DFT results

Q: What does HSE06 hybrid DFT give for an O vacancy (charge +1; the missing O was bonded to 2 In and 1 Zn; nearest metals In at 2.0 Å, In at 2.0 Å, Zn at 2.2 Å, Zn at 3.1 Å and Ga at 3.1 Å) in low-density amorphous structure of InGaZnO4 at 5.24 grams per cubic centimetre (remark: not checked against measurements; a learned potential made the glass)?
A: The energy with respect to the mean of the two adjacent charge states (positive means this state is never stable) is 0.74 eV.